Simulation summary

compound & symmetry & system & method & remark & result \\
\hline
Ga$_{5}$InP$_{3}$As$_{3}$ & Cm & - & PET-MAD-S 1.6+D3(BJ) (machine-learned potential) & - & bulk modulus B 70 GPa \\
Fe3Si & Pm-3m & (111) surface, 8.3 Å film & DFT-PBE & - & mean nearest-neighbour (NN) spacing 2.509 angstrom; slab thickness between the outermost nuclei 6.419 angstrom; separation of the closest pair of atoms 2.504 angstrom \\
HgGeSe$_{2}$ & Pmn2$_{1}$ & - & DFT-PBEsol & doubtful: the k-points may have missed a band edge, or a crossing of bands & effective mass of electrons 0.18 m0 \\
Sn$_{8}$CuAu (010) & C222 & 6.1 Å thick film & DFT-PBE & doubtful & average DOS within approximately ±0.2 eV of the Fermi level 0.419 states/eV per atom \\
Ga5AlN6 & Cm & neutral Al-on-Ga antisite (site 1 of 5), 36-atom cell & DFT-PBEsol & - & theoretical largest gap near E$_{F}$ 2.150 eV; theoretical highest occupied to lowest unoccupied eigenvalue gap 2.150 eV \\
PdHfSi (010) & Pnma & 3.9 Å thick film & DFT-PBE & - & electron work function 4.25 eV \\
Hf3Ru3As2P & P3 & Pb substituting for As (next to 3 Hf and 6 Ru), 1 in 6 & DFT-PBE & - & average DOS within approximately ±0.4 eV of the Fermi level 0.472 states/eV per atom \\
α-quartz-type beryllium fluoride & - & O$_\text{F}$, with 5.56% oxygen & DFT-r2SCAN & - & theoretical largest gap near E$_{F}$ 5.571 eV; theoretical highest occupied to lowest unoccupied eigenvalue gap 2.318 eV \\
Na4SbVAs4 & I222 & - & PET-MAD-S 1.6 (machine-learned potential) & - & formation enthalpy -0.41 eV/atom \\
HgCdSeTe & R3m & Bi$_\text{Se}$, 1/7 substitution & DFT-PBE & - & theoretical highest occupied to lowest unoccupied eigenvalue gap 0.000 eV \\
VNbO4 & I-4m2 & (100) surface, 5.8 Å film & PET-OMat-S (machine-learned potential) & - & γ$_{surf}$ 0.87 J/m^2 \\
HgCdSSe & R3m & - & DFT-PBE & - & unit-cell parameter a 4.313 angstrom; c 21.15 angstrom; ρ$_{calc}$ 6.201 g/cm3; mean nearest-neighbour (NN) spacing 2.619 angstrom; separation of the closest pair of atoms 2.595 angstrom \\
ReLiSrBaO$_{6}$ & F$\bar{4}$3m & - & DFT-PBE & - & one-third of the trace of the high-frequency dielectric tensor 4.778; static refractive index n(0) averaged over directions 2.186; birefringence Δn (n$_{e}$ − n$_{o}$) 0.000 \\
WMoS2Te2 & Cm & sheet, 2 layers & rev-vdW-DF2 & - & theoretical E$_{g}$ (direct) 1.253 eV \\
Si$_{2}$GeO$_{6}$ & C222 & - & HSE06+D3(BJ) & doubtful: it includes the strain energy of another functional's geometry & excess enthalpy over a mechanical mixture of P6422 SiO$_{2}$ and P6422 GeO$_{2}$ 1.576 meV/atom \\
Bi$_{3}$Mg$_{2}$SbO$_{12}$ & Cmm2 & - & DFT-r2SCAN & - & orientationally averaged effective hole mass (harmonic average) 1.638 m0; shear modulus (VRH average) 77.61 GPa; Young's modulus E in the Hill approximation 198.9 GPa; excess enthalpy over a mechanical mixture of P42/mnm MgBi$_{2}$O$_{6}$ and P42/mnm MgSb$_{2}$O$_{6}$ 3.401 meV/atom; Poisson's ratio ν$_{H}$ in the Hill approximation 0.281; polycrystalline longitudinal sound velocity 5.871 km/s \\